DFT results

With DD-PBE0 on HSE06 geometries, we obtain for an Y-site vacancy in cubic yttrium oxide (charge -2, spin 1/2, on the Y site with 6 O at a mean 2.28 Å, about C1 symmetry, nucleus: Y with 6 O at 2.20 to 2.37 Å, 2.29 Å from the atom with the most spin) (remark: this charge is never the stable one; the isotropic part lacks core polarization) an isotropic part of the ⁸⁹Y hyperfine tensor of 7.63 MHz and an anisotropic ⁸⁹Y hyperfine parameter b (A∥ = a + 2b) of -0.17 MHz.